Calculated properties

## w-Al₀.₆₇Sc₀.₃₃N:B with B at 12.5% of cation sites, unstressed, disorder represented by a single Al₂₆Sc₁₆B₆N₄₈ quasirandom cell
DFT (LDA) results
ε_⊥^S (static, E ⊥ c): 11.08
c-axis static dielectric constant, strain-clamped: 17.91

## beryllium- and silicon-codoped wurtzite AlN, with 4.17% and 4.17% of cation sites occupied, respectively, unstressed, disorder represented by a single Al₄₄Be₂Si₂N₄₈ quasirandom cell
DFT-HSE06 results
ε_⊥^S (static, E ⊥ c): 7.91
c-axis static dielectric constant, strain-clamped: 9.35

## wurtzite-type AlN with charge-balanced vacancy concentrations of 4.17% on the cation sublattice and 4.17% on the N sublattice, σ = 0, Al₄₆N₄₆ supercell
DFT-r2SCAN results
ε_⊥^S (static, E ⊥ c): 7.61
c-axis static dielectric constant, strain-clamped: 9.95

## w-GaN:Sc with Sc at 33.3% of cation sites, unstressed, disorder represented by a single Ga₃₂Sc₁₆N₄₈ quasirandom cell
DFT (LDA) results
remark: not checked against measurements
ε_⊥^S (static, E ⊥ c): 10.95
c-axis static dielectric constant, strain-clamped: 13.53

## w-AlN:Gd with Gd at 16.7% of cation sites, (0001) layer biaxially strained by -2%, one Al₄₀Gd₈N₄₈ quasirandom cell, no configurational averaging
DFT (LDA) results
remark: not checked against measurements
ε_⊥^S (static, E ⊥ c): 9.64
c-axis static dielectric constant, strain-clamped: 11.36

## Li-doped wurtzite Zn₀.₆₇Mg₀.₃₃O with 8.33% cation substitution and compensating O vacancies on 4.17% of O sites, unstressed, disorder represented by a single Zn₂₈Mg₁₆Li₄O₄₆ quasirandom cell
DFT-HSE06 results
remark: not checked against measurements
ε_⊥^S (static, E ⊥ c): 6.81
c-axis static dielectric constant, strain-clamped: 7.94

## w-AlN:Sc with Sc at 16.7% of cation sites, (0001) layer biaxially strained by -1%, one Al₄₀Sc₈N₄₈ quasirandom cell, no configurational averaging
r2SCAN+rVV10 results
remark: not checked against measurements
ε_⊥^S (static, E ⊥ c): 8.49
c-axis static dielectric constant, strain-clamped: 10.51

## w-Al₀.₆₇Sc₀.₃₃N:B with B at 8.33% of cation sites, unstressed, disorder represented by a single Al₂₈Sc₁₆B₄N₄₈ quasirandom cell
DFT (LDA) results
ε_⊥^S (static, E ⊥ c): 10.55
c-axis static dielectric constant, strain-clamped: 18.36